First-principles data

1. Cs₂LiAmBr₆ in No. 225: r2SCAN+rVV10 enthalpy of formation -1.96 eV/atom
2. Y4AuGe8 in Pmm2: r2SCAN enthalpy of formation -0.62 eV/atom
3. CaNi₂Ga₂B in No. 123: r2SCAN enthalpy of formation -0.40 eV/atom
4. Ho4O4(BO3)Cl in P21/c: r2SCAN enthalpy of formation -3.64 eV/atom
5. Sr₂NbVO₆ in No. 87: r2SCAN+U enthalpy of formation -3.18 eV/atom
6. C₁₉H₁₈O₂ in No. 9: r2SCAN+rVV10 enthalpy of formation -0.13 eV/atom
7. Rh2Ir3Cu in C2/c: r2SCAN enthalpy of formation 0.04 eV/atom
8. Sr₂InGa₄Al₃ in No. 115: r2SCAN enthalpy of formation -0.40 eV/atom
9. MgZrIrIn in No. 216: r2SCAN enthalpy of formation -0.58 eV/atom
10. Rb2PbZnF6 in Fm-3m: r2SCAN enthalpy of formation -2.74 eV/atom
11. CsCoHP₃O₁₀ in No. 5: r2SCAN+U enthalpy of formation -2.18 eV/atom
12. VO₂F in No. 19: r2SCAN enthalpy of formation -2.60 eV/atom
13. HTeSe₂ in No. 12: r2SCAN+rVV10 enthalpy of formation 0.04 eV/atom
14. Ba₂AlCr₂F₁₁ in No. 145: r2SCAN+U enthalpy of formation -3.59 eV/atom
15. La2Rh2Ag in Immm: r2SCAN enthalpy of formation -0.62 eV/atom
16. Rh₃Zn₂Ge₂ in No. 166: r2SCAN enthalpy of formation -0.43 eV/atom